{"formula": "Y3Zr3CuTe2", "sg": "P-62m", "xc": "DFT (r2SCAN)", "remark": "metallic, and in good metals electrons carry most of the heat", "Pugh ratio (K/G)": 1.56, "longitudinal acoustic velocity [km/s]": 4.76, "transverse elastic wave velocity vt [km/s]": 2.80, "Debye-averaged speed of sound [km/s]": 3.10, "θD [K]": 318, "κ_min [W/m-K]": 0.68}
{"formula": "YMgScS4", "sg": "Imma", "xc": "DFT (r2SCAN)", "average Bader volume of Y [Å³]": 14.1, "average Bader volume of Mg [Å³]": 6.7, "average Bader volume of Sc [Å³]": 10.2, "average Bader volume of S [Å³]": 32.7}
{"formula": "Cr2Rh8Pt", "sg": "C2/m", "xc": "DFT (r2SCAN)", "N(EF) [per eV per atom]": 1.04}
{"formula": "Sr3In4Pb", "sg": "Cmcm", "xc": "DFT (r2SCAN)", "mean net atomic charge of Sr from Bader analysis [e]": 1.34, "mean net atomic charge of In from Bader analysis [e]": -0.63, "mean net atomic charge of Pb from Bader analysis [e]": -1.48}
{"formula": "Cs2Se5", "sg": "P212121", "xc": "r2SCAN+rVV10", "me* (DOS) [m₀]": 1.8, "effective density of states at the conduction band edge at 300 K [per cm³]": 5.8e+19, "E_CB2 − E_CB1 [eV]": 0.10, "hole effective mass [m₀]": 3.3, "valence-band density-of-states effective mass [m₀]": 3.6, "Nv at 300 K [per cm³]": 1.7e+20}
{"formula": "ordered Mg2In0.5Ga2.5", "sg": "P4/mmm", "xc": "DFT (r2SCAN)", "reflectance at 450 nm [%]": 86, "reflectance at 550 nm [%]": 83, "reflectance at 633 nm [%]": 85, "reflectance at 650 nm [%]": 86}
{"formula": "K2LiIrH6", "sg": "P-3m1", "xc": "DFT (r2SCAN)", "mean atomic volume [Å^3/atom]": 14.0}
{"formula": "TaV4Ru5", "sg": "P4/mmm", "xc": "DFT (r2SCAN)", "ρ × λ (worst axis) [×10⁻¹⁶ Ω m²]": 25.5, "spin polarization of the current [%]": 8}
{"formula": "KNa2ScCl6", "sg": "R3", "xc": "r2SCAN+rVV10", "CBM effective mass [m₀]": 33.00}
{"formula": "Ca5AuGa2", "sg": "I4/mcm", "xc": "DFT (r2SCAN)", "mean atomic volume [Å^3/atom]": 28.5}
{"formula": "Zr2WNi", "sg": "P4/mmm", "xc": "DFT (r2SCAN)", "perceptual lightness L*": 81, "a*": -1, "b* value": 6, "C* (CIELAB color)": 6}
{"formula": "Sc3Ni8Ga", "sg": "R3m", "xc": "DFT (r2SCAN)", "real dielectric function ε1(633 nm)": -8.3, "imaginary part of the dielectric constant at a wavelength of 633 nm": 20}
{"formula": "bonshtedtite (Na3Fe(CO3)(PO4))", "xc": "r2SCAN+U shifted to the HSE06 gap", "refractive index along the b axis at 589 nm": 1.58, "RI at 589 nm (vibration direction 8° from a)": 1.64, "refractive index at 589 nm nearly normal to the ab plane": 1.65}
{"formula": "CoNi2Ir3", "sg": "C2/m", "xc": "DFT (r2SCAN)", "density of states at the Fermi level with spin-orbit coupling [per eV per atom]": 1.04, "E_coh with spin-orbit coupling [eV per atom]": 5.48}
{"formula": "Ba2HTeF", "sg": "I-4m2", "xc": "r2SCAN+rVV10", "effective mass of electrons in the (001) plane [m₀]": 0.88, "electron mass parallel to the c-axis [m₀]": 0.44}
{"formula": "TlBi2InO6", "sg": "R3", "xc": "DFT (r2SCAN)", "calculated direct band gap [eV]": 2.63, "calculated SOC-corrected band gap [eV]": 2.45}
{"formula": "TaPt8Zn2", "sg": "C2/m", "xc": "DFT (r2SCAN)", "perceptual lightness L*": 81, "a*": 1, "b* value": 0.00, "C* (CIELAB color)": 1}
{"formula": "TaRh3Ga2", "sg": "P4/mmm", "xc": "DFT (r2SCAN)", "electron occupation of the 4p subshell per gallium atom": 2.1, "occupied Ga 4p band centre relative to EF [eV]": -4.58}
{"formula": "LaV3O9", "sg": "P21/m", "xc": "DFT (r2SCAN)", "effective electron mass in the b direction [m₀]": 1.2, "electron effective mass at 24° from c* [m₀]": 13, "effective electron mass at 24° to the a direction [m₀]": 22}
{"formula": "Ba8IrPt2In", "sg": "P2/m", "xc": "DFT (r2SCAN)", "formation energy from the elements [eV per atom]": -0.47}
{"formula": "AgPbSbS3", "sg": "P21/c", "xc": "r2SCAN shifted to the HSE06 gap", "calculated absorption onset relative to the band gap [eV]": 0.16, "direct absorption edge (α = 10 μm⁻¹) [eV]": 2.06, "α_dir(589 nm) [per μm]": 11, "η_max of an ideal 0.5 μm thick solar cell (direct transitions only) [%]": 26.7}
{"formula": "RbMnAlTe3", "sg": "Cmcm", "xc": "r2SCAN+rVV10 shifted to the HSE06 gap", "refractive index along the a axis at 589 nm": 2.77, "refractive index along the b axis at 589 nm": 2.58, "index of refraction along c at a wavelength of 589 nm": 2.88}
{"formula": "YNi2Sn", "sg": "Pmma", "xc": "DFT (r2SCAN)", "electron occupation of the 5p subshell per tin atom": 3.0, "occupied Sn 5p band centre relative to EF [eV]": -3.18}
{"formula": "Rh2IrInB", "sg": "P4/mmm", "xc": "DFT (r2SCAN)", "stiffness matrix element C11 [GPa]": 410, "stiffness matrix element C12 [GPa]": 123, "stiffness matrix element C13 [GPa]": 130, "stiffness matrix element C33 [GPa]": 466, "stiffness matrix element C44 [GPa]": 84.9, "stiffness matrix element C66 [GPa]": 66.8}
{"formula": "MnFeAl2", "sg": "Pmmm", "xc": "DFT (r2SCAN)", "average imaginary part of the interband relative permittivity (800–2500 nm)": 28}
{"formula": "C2H5LiO2", "sg": "Pbca", "xc": "r2SCAN+rVV10", "valence-band density-of-states effective mass [m₀]": 14, "Nv at 300 K [per cm³]": 1.3e+21, "E(VB) − E(VB−1) [eV]": 0.00}
{"formula": "BaZnGa2Sn", "sg": "Imm2", "xc": "DFT (r2SCAN)", "remark": "metallic, and in good metals electrons carry most of the heat", "Pugh ratio (K/G)": 1.80, "longitudinal acoustic velocity [km/s]": 3.72, "transverse elastic wave velocity vt [km/s]": 2.10, "Debye-averaged speed of sound [km/s]": 2.34, "θD [K]": 241, "κ_min [W/m-K]": 0.53}
{"formula": "NbFePd6", "sg": "P4/mmm", "xc": "DFT (r2SCAN)", "mean atomic volume [Å^3/atom]": 14.9}
{"formula": "InNb4O5F", "sg": "P4/mmm", "xc": "DFT (r2SCAN)", "average Bader volume of In [Å³]": 23.2, "average Bader volume of Nb [Å³]": 12.6, "average Bader volume of O [Å³]": 12.3, "average Bader volume of F [Å³]": 12.8}
{"formula": "Ag2VCl5", "sg": "Imm2", "xc": "r2SCAN+U+rVV10 shifted to the HSE06 gap", "calculated absorption onset relative to the band gap [eV]": 0.04, "direct absorption edge (α = 10 μm⁻¹) [eV]": 4.71, "α_dir(589 nm) [per μm]": 0.00, "η_max of an ideal 0.5 μm thick solar cell (direct transitions only) [%]": 13.4}
{"formula": "Cs3UCl6", "sg": "P21/c", "xc": "r2SCAN+U", "absolute difference between majority- and minority-spin VBM energies [eV]": 3.36, "width of the fully spin-polarized energy window above the CBM [eV]": 0.06}
{"formula": "GaSeCl", "sg": "Pnnm", "xc": "r2SCAN+rVV10", "valence-band density-of-states effective mass [m₀]": 4.6, "Nv at 300 K [per cm³]": 2.5e+20, "E(VB) − E(VB−1) [eV]": 0.00}